Relaxed structures from a DFT study of an ordered monolayer of the phosphonic acid C4H11O3P (R-PO(OH)2 → RPO3H* + ½ H2, R = butyl) on bare Ru(10-10)

They can include metastable forms, forms that only their symmetry keeps from distorting, and reference structures, such as a clean host or a free molecule. Many lattices were held, and may come from another functional. Learned potentials proposed many of the starting structures, and made any amorphous part.

A slab (4 C, 10 H, 3 O, 1 P and 16 Ru atoms), relaxed in rev-vdW-DF2 with the first 8 atoms held:
34
Lattice="-2.697 4.2518 0 -2.697 -4.2518 0 0 0 36" pbc="T T F"
Ru -2.697 -3.189 1
Ru -2.697 1.063 1
Ru -4.045 -1.063 1.779
Ru -1.349 -1.063 1.779
Ru -4.045 1.063 3.336
Ru -1.349 1.063 3.336
Ru -2.697 -1.063 4.114
Ru -2.697 3.189 4.114
Ru -2.698 -3.188 5.72
Ru -2.695 1.064 5.719
Ru -4.045 -1.062 6.506
Ru -1.349 -1.063 6.498
Ru -4.04 1.069 8.014
Ru -1.353 1.059 8.013
Ru -2.696 -1.066 8.781
Ru -2.698 3.194 8.786
O -2.641 3.315 10.845
O -2.774 -1.195 10.87
H -4.267 1.537 11.385
P -4.03 -0.689 11.611
O -3.902 0.85 12.003
H -1.546 1.673 12.981
C -4.093 -1.508 13.209
H -1.955 -1.603 13.526
H -2.312 3.096 13.717
C -2.854 -1.302 14.089
H -2.739 -0.231 14.333
H -3.155 -3.175 15.122
C -2.935 -2.121 15.38
H -3.502 1.76 15.638
H -3.788 -1.767 15.988
C -1.648 -2.06 16.202
H -1.382 -1.019 16.455
H -1.743 -2.62 17.145

A slab (4 C, 10 H, 3 O, 1 P and 16 Ru atoms), relaxed in rev-vdW-DF2 with the first 8 atoms held:
34
Lattice="-2.697 4.2518 0 -2.697 -4.2518 0 0 0 36" pbc="T T F"
Ru -2.697 -3.189 1
Ru -2.697 1.063 1
Ru -4.045 -1.063 1.779
Ru -1.349 -1.063 1.779
Ru -4.045 1.063 3.336
Ru -1.349 1.063 3.336
Ru -2.697 -1.063 4.114
Ru -2.697 3.189 4.114
Ru -2.698 -3.191 5.719
Ru -2.696 1.06 5.72
Ru -4.047 -1.06 6.506
Ru -1.346 -1.06 6.499
Ru -4.055 1.077 8.014
Ru -1.341 1.066 8.014
Ru -2.696 -1.065 8.783
Ru -2.698 3.17 8.784
O -2.75 -0.786 10.81
O -2.594 3.029 10.915
H -3.704 1.662 11.343
P -4.063 -0.558 11.575
O -4.317 0.998 11.771
H -1.17 0.977 12.938
C -3.846 -1.124 13.276
H -2.766 -0.978 13.446
H -2.645 1.614 13.687
C -1.544 1.705 13.678
H -4.364 -0.392 13.919
H -2.569 -2.781 15.021
H -1.058 -0.785 14.986
C -0.975 1.398 15.07
C -1.376 0.042 15.643
H -3.992 -2.057 15.769
H -2.468 -0.033 15.764
H -0.918 -0.124 16.631

A slab (4 C, 10 H, 3 O, 1 P and 16 Ru atoms), relaxed in rev-vdW-DF2 with the first 8 atoms held:
34
Lattice="-2.697 4.2518 0 -2.697 -4.2518 0 0 0 36" pbc="T T F"
Ru -2.697 -3.189 1
Ru -2.697 1.063 1
Ru -4.045 -1.063 1.779
Ru -1.349 -1.063 1.779
Ru -4.045 1.063 3.336
Ru -1.349 1.063 3.336
Ru -2.697 -1.063 4.114
Ru -2.697 3.189 4.114
Ru -2.697 -3.187 5.719
Ru -2.696 1.061 5.721
Ru -4.049 -1.063 6.498
Ru -1.344 -1.064 6.506
Ru -4.053 1.054 8.015
Ru -1.342 1.064 8.015
Ru -2.698 -1.054 8.768
Ru -2.695 3.18 8.798
O -2.613 -0.884 10.853
O -2.765 2.968 10.873
H -3.708 0.473 11.275
P -1.412 -1.565 11.556
O -4.348 1.127 11.678
H -1.664 1.08 12.989
C -1.527 -1.077 13.29
H -2.575 -1.331 13.531
H -2.843 -3.721 13.692
C -1.234 0.363 13.714
H -3.601 2.468 13.863
H -4.405 -1.442 15.064
H -2.892 0.539 15.092
C -1.789 0.624 15.12
C -1.388 1.974 15.709
H -2.991 -2.205 15.824
H -1.445 -0.181 15.796
H -1.839 2.128 16.702

A slab (8 C, 20 H, 6 O, 2 P and 40 Ru atoms), relaxed in rev-vdW-DF2 with the first 20 atoms held:
76
Lattice="-10.788 4.2518 0 -2.697 -4.2518 0 0 0 36" pbc="T T F"
Ru -2.697 -3.189 1
Ru -10.788 1.063 1
Ru -8.091 1.063 1
Ru -5.394 1.063 1
Ru -2.697 1.063 1
Ru -9.439 -1.063 1.779
Ru -6.742 -1.063 1.779
Ru -4.045 -1.063 1.779
Ru -1.348 -1.063 1.779
Ru -9.439 3.189 1.779
Ru -4.045 -3.189 3.336
Ru -12.136 1.063 3.336
Ru -9.439 1.063 3.336
Ru -6.742 1.063 3.336
Ru -4.045 1.063 3.336
Ru -8.091 -1.063 4.114
Ru -5.394 -1.063 4.114
Ru -2.697 -1.063 4.114
Ru -10.788 3.189 4.114
Ru -8.091 3.189 4.114
Ru -2.694 -3.187 5.718
Ru -10.786 1.065 5.726
Ru -8.092 1.064 5.722
Ru -5.396 1.069 5.719
Ru -2.695 1.055 5.72
Ru -9.439 -1.061 6.509
Ru -6.737 -1.062 6.499
Ru -4.051 -1.066 6.497
Ru -1.346 -1.064 6.505
Ru -9.439 3.191 6.497
Ru -4.049 -3.207 8.026
Ru -12.144 1.054 8.014
Ru -9.433 1.077 8.017
Ru -6.738 1.072 8.031
Ru -4.045 1.058 8.033
Ru -5.397 -1.066 8.72
Ru -10.786 -1.053 8.778
Ru -8.07 -1.07 8.777
Ru -2.717 -1.054 8.798
Ru -10.788 3.197 8.798
O -2.675 -1.304 10.837
O -10.876 2.896 10.83
O -10.692 -0.793 10.88
O -8.108 -0.791 10.869
H -7.139 0.868 11.343
H -11.742 0.407 11.521
P -1.386 -1.646 11.61
P -9.396 -1.192 11.621
O -6.724 1.509 11.979
O -12.184 1.098 12.103
H -1.322 0.357 12.821
H -9.355 0.711 12.973
C -1.39 -0.699 13.138
C -9.347 -0.368 13.215
H -7.211 -0.663 13.454
H -10.078 3.224 13.54
H -2.376 -0.838 13.616
H -10.292 -0.583 13.744
C -8.123 -0.714 14.074
C -11.034 3.2 14.095
H -8.204 -1.754 14.437
H -11.165 2.167 14.464
H -2.729 -3.31 14.884
H -7.928 1.281 14.862
C -0.163 -0.084 15.276
C -7.973 0.248 15.255
H -5.818 0.026 15.467
H -11.532 -0.376 15.72
H -1.125 -0.088 15.822
H -8.875 0.199 15.893
C -6.726 -0.039 16.089
C -9.809 3.833 16.236
H -6.761 -1.052 16.523
H -9.92 2.817 16.649
H -6.62 0.678 16.918
H -12.466 0.286 17.081

A slab (8 C, 20 H, 6 O, 2 P and 40 Ru atoms), relaxed in rev-vdW-DF2 with the first 20 atoms held:
76
Lattice="-10.788 4.2518 0 -2.697 -4.2518 0 0 0 36" pbc="T T F"
Ru -2.697 -3.189 1
Ru -10.788 1.063 1
Ru -8.091 1.063 1
Ru -5.394 1.063 1
Ru -2.697 1.063 1
Ru -9.439 -1.063 1.779
Ru -6.742 -1.063 1.779
Ru -4.045 -1.063 1.779
Ru -1.348 -1.063 1.779
Ru -9.439 3.189 1.779
Ru -4.045 -3.189 3.336
Ru -12.136 1.063 3.336
Ru -9.439 1.063 3.336
Ru -6.742 1.063 3.336
Ru -4.045 1.063 3.336
Ru -8.091 -1.063 4.114
Ru -5.394 -1.063 4.114
Ru -2.697 -1.063 4.114
Ru -10.788 3.189 4.114
Ru -8.091 3.189 4.114
Ru -2.698 -3.193 5.725
Ru -10.79 1.06 5.718
Ru -8.093 1.07 5.719
Ru -5.391 1.057 5.72
Ru -2.696 1.061 5.726
Ru -9.433 -1.057 6.494
Ru -6.749 -1.059 6.497
Ru -4.044 -1.065 6.508
Ru -1.351 -1.064 6.497
Ru -9.442 3.191 6.506
Ru -4.046 -3.198 8.02
Ru -12.134 1.077 8.017
Ru -9.433 1.083 8.027
Ru -6.74 1.074 8.033
Ru -4.053 1.06 8.029
Ru -8.088 -1.057 8.721
Ru -10.765 -1.07 8.797
Ru -5.415 -1.071 8.767
Ru -2.698 -1.069 8.778
Ru -10.789 3.168 8.797
O -10.821 -0.773 10.824
O -10.699 3.436 10.825
O -5.346 -1.31 10.893
O -2.782 -1.114 10.917
H -6.248 -2.712 11.235
H -1.841 -2.449 11.418
O -4.288 0.911 11.505
P -4.111 -0.655 11.557
P -12.117 -0.415 11.584
O -12.159 1.114 11.979
H -8.523 -0.934 12.111
H -7.335 1.296 12.116
H -9.832 1.137 12.254
H -6.954 -1.086 12.91
H -4.444 -3.169 13.046
C -7.934 -0.601 12.983
C -7.843 0.923 13.022
C -9.253 1.501 13.116
C -9.379 3.029 13.19
C -4.158 -1.021 13.323
H -2.879 -2.715 13.71
H -5.141 -0.642 13.654
H -10.328 3.314 13.675
C -3.953 -2.477 13.756
H -11.26 -0.766 13.777
H -3.408 -0.365 13.795
H -8.436 -0.991 13.886
H -7.236 1.254 13.886
H -9.745 1.078 14.012
H -1.641 -0.659 15.065
C -4.478 -2.726 15.174
H -5.581 -2.638 15.175
C -1.352 0.169 15.734
H -4.111 -1.926 15.842
H -2.954 -4.128 15.853
H -1.804 -0.024 16.719

A slab (8 C, 20 H, 6 O, 2 P and 40 Ru atoms), relaxed in rev-vdW-DF2 with the first 20 atoms held:
76
Lattice="2.697 8.5036 0 -5.394 4.2518 0 0 0 36" pbc="T T F"
Ru 0 1.063 1
Ru -2.697 5.315 1
Ru 0 5.315 1
Ru -2.697 9.566 1
Ru 0 9.566 1
Ru -4.045 3.189 1.779
Ru -1.348 3.189 1.779
Ru -4.045 7.441 1.779
Ru -1.349 7.441 1.779
Ru 1.348 7.441 1.779
Ru -1.349 1.063 3.336
Ru -4.045 5.315 3.336
Ru -1.349 5.315 3.336
Ru 1.349 5.315 3.336
Ru -1.349 9.566 3.336
Ru -2.697 3.189 4.114
Ru 0 3.189 4.114
Ru -2.697 7.441 4.114
Ru 0 7.441 4.114
Ru -2.697 11.692 4.114
Ru 0.001 1.059 5.719
Ru -2.696 5.3 5.722
Ru 0 5.314 5.714
Ru -2.698 9.577 5.723
Ru 0.001 9.571 5.722
Ru -4.047 3.189 6.512
Ru -1.348 3.187 6.507
Ru -4.04 7.437 6.49
Ru -1.355 7.446 6.491
Ru 1.351 7.444 6.508
Ru -1.351 1.074 8.028
Ru -4.044 5.303 8.032
Ru -1.358 5.301 8.016
Ru 1.356 5.324 8.016
Ru -1.349 9.586 8.038
Ru -2.694 7.444 8.705
Ru -0.032 7.426 8.743
Ru -2.681 3.175 8.827
Ru 0.035 3.178 8.777
Ru -2.717 11.706 8.824
O 0.082 3.629 10.785
O -0.014 6.987 10.804
O 2.434 7.764 10.866
O -2.401 2.949 10.952
H -1.025 5.944 11.353
H 0.407 9.866 11.467
P -1.23 3.75 11.589
P 1.102 7.691 11.626
O -1.67 5.257 11.749
O 0.572 9.096 12.106
H -3.413 9.15 12.323
H 0.217 1.392 12.512
H -2.09 10.252 12.72
H -4.16 6.951 13.078
C -3.067 9.882 13.078
C 1.344 6.804 13.173
C 0.305 2.152 13.305
C -0.887 3.12 13.255
H 0.35 6.47 13.518
H -1.804 2.632 13.627
H -1.998 7.378 13.655
H -3.99 3.928 13.89
H -0.705 3.996 13.901
H 1.704 7.542 13.91
H -0.834 8.583 14.245
C -1.818 8.13 14.442
C -2.905 9.202 14.44
H -2.874 5.159 14.506
C 0.421 1.46 14.664
C -3.848 4.678 14.687
H -3.873 8.765 14.749
H -0.545 0.976 14.905
H -2.664 9.971 15.199
H -1.769 7.604 15.409
H 0.584 2.214 15.456
H -3.795 4.149 15.652

A slab (8 C, 20 H, 6 O, 2 P and 40 Ru atoms), relaxed in rev-vdW-DF2 with the first 20 atoms held:
76
Lattice="-10.788 4.2518 0 -2.697 -4.2518 0 0 0 36" pbc="T T F"
Ru -2.697 -3.189 1
Ru -10.788 1.063 1
Ru -8.091 1.063 1
Ru -5.394 1.063 1
Ru -2.697 1.063 1
Ru -9.439 -1.063 1.779
Ru -6.742 -1.063 1.779
Ru -4.045 -1.063 1.779
Ru -1.348 -1.063 1.779
Ru -9.439 3.189 1.779
Ru -4.045 -3.189 3.336
Ru -12.136 1.063 3.336
Ru -9.439 1.063 3.336
Ru -6.742 1.063 3.336
Ru -4.045 1.063 3.336
Ru -8.091 -1.063 4.114
Ru -5.394 -1.063 4.114
Ru -2.697 -1.063 4.114
Ru -10.788 3.189 4.114
Ru -8.091 3.189 4.114
Ru -2.69 -3.198 5.719
Ru -10.785 1.059 5.733
Ru -8.096 1.068 5.72
Ru -5.396 1.062 5.718
Ru -2.691 1.061 5.704
Ru -9.434 -1.062 6.517
Ru -6.758 -1.055 6.489
Ru -4.032 -1.064 6.484
Ru -1.349 -1.06 6.507
Ru -9.437 3.192 6.53
Ru -4.021 -3.173 8.013
Ru -12.152 1.093 8.031
Ru -9.423 1.051 8.04
Ru -6.787 1.064 8.019
Ru -4.033 1.066 7.962
Ru -5.395 -1.05 8.7
Ru -8.062 -1.152 8.813
Ru -10.782 -1.047 8.81
Ru -2.724 -1.043 8.8
Ru -10.795 3.168 8.794
O -3.063 0.166 10.542
O -7.625 -2.177 10.803
O -10.852 -0.788 10.872
O -5.415 -0.491 10.937
O -10.729 3.134 10.921
H -6.368 -0.288 11.092
P -4.323 0.729 11.199
H -11.777 1.679 11.413
P -9.477 3.725 11.609
O -12.362 1.028 11.895
H -9.454 0.939 12.398
H -7.824 1.545 12.683
H -3.911 -1.51 12.934
H -2.357 -0.693 12.962
C -4.04 0.662 12.981
C -8.841 1.514 13.117
H -6.108 -2.723 13.25
C -9.365 2.952 13.234
C -3.373 -0.659 13.392
H -8.77 -1.19 13.534
H -5.013 0.804 13.486
H -10.369 2.979 13.695
H -11.395 -0.687 13.864
H -7.172 -0.584 14.005
C -8.231 -0.626 14.313
C -8.808 0.781 14.458
H -3.204 -3.031 14.846
H -1.622 -2.233 14.903
C -3.313 -0.854 14.907
H -9.832 0.731 14.874
H -8.212 1.363 15.186
C -2.654 -2.181 15.286
H -8.281 -1.195 15.255
H -4.337 -0.813 15.324
H -2.76 -0.014 15.368
H -2.622 -2.323 16.377
